Q: What does DFT-HSE06 give for a neutral magnesium-on-molybdenum antisite in rhombohedral MgMoF6 [R-3, no. 148] (32-atom cell)?
A: The net spin moment of the cell is 4 μB.

Task: estimate the PET-OMat-S (machine-learned potential) result for the (110) surface of WP2 [C2/m] (8.7 Å film).
Answer: surface energy 1.3 J/m²